Simulation summary

When a Ru atom (in O4Ru; bonded to 4 O) of reacted RuO4 (turned into CH3O4Ru (with CH3 from the slab, on Si)) on (101) surface of α-cristobalite SiO$_2$ with Si-CH$_3$ groups at a coverage of 4.9 nm⁻² (surface coverage 0.61 nm⁻²) is calculated with PBEsol ΔSCF on r²SCAN+rVV10 geometries (remark: not checked against measurements; other products may be lower; less sure, as electrons probably drifted into a level that the hole pulls down; less sure for a transition metal in a compound), the Ru 3d5/2 BE shift from Ru with 4 bonded O neighbors in RuO$_4$ vapor is -4.44 eV. We ran RPBE ΔSCF on r²SCAN+rVV10 geometries on a surface Ru atom (bonded to H, 6 Al and 4 Ru, and to C and Pt of the adsorbate; 0.3 Å above the adsorbate-free surface's top heavy atom) beside intact adsorbed Pt(MeCp)Me3 on bare RuAl (110) substrate (surface coverage 1.00 nm⁻²) (remark: its lab check passed, but had no case like this; partly dissociated, with a bond stretched by over 18%; at best metastable, as a reacted form is lower) and found that its Ru 3d5/2 relative binding energy (substrate line set to zero) is 0.33 eV. When a Ru atom (bonded to 8 C) of intact adsorbed RuCpEt(CO)2 on hydroxylated m-ZrO$_2$($\bar{1}$11) slab with 4.5 bridge-bonded OH per nm² of surface (surface coverage 0.75 nm⁻²) is calculated with r²SCAN ΔSCF on r²SCAN+rVV10 geometries (remark: not checked against measurements; less sure for a transition metal in a compound), the core-level Ru 3d5/2 binding-energy shift (relative to Ru bonded to 8 C in gaseous RuCpEt(CO)2) is -0.18 eV, the initial-state part of the Ru 3d5/2 shift (relative to Ru bonded to 8 C in gaseous RuCpEt(CO)2) is 0.83 eV and the final-state (screening) part of the Ru 3d5/2 shift (relative to Ru bonded to 8 C in gaseous RuCpEt(CO)2) is -1.01 eV. We ran PBEsol ΔSCF on r²SCAN+rVV10 geometries on a Ru atom (in O4Ru; bonded to 4 O, and to N of the surface) of reacted RuO4 (split into O3Ru (on Ga and N) and O (on Ga)) on bare GaN (10$\bar{1}$0) substrate (surface coverage 1.01 nm⁻²) (remark: not checked against measurements; other products may be lower; less sure, as electrons probably drifted into a level that the hole pulls down; less sure for a transition metal in a compound) and found that its Ru 3d5/2 BE shift from Ru with 4 bonded O neighbors in RuO$_4$ vapor is -6.34 eV.